First-principles data

compound & case & theory & mass-weighted displacement ΔQ between the charge states (0/-1) [amu^½ Å] & largest displacement of an atom between the charge states (0/-1) [Å] \\
\hline
monoclinic hafnium(IV) oxide & Nb(Hf)-V(O) associate, on the O site with 4 Hf neighbours at a mean 2.20 Å, net spin 1 μB at charge 0 and 2 μB at charge -1 & DD-r2SCAN & 1.57 & 0.10 \\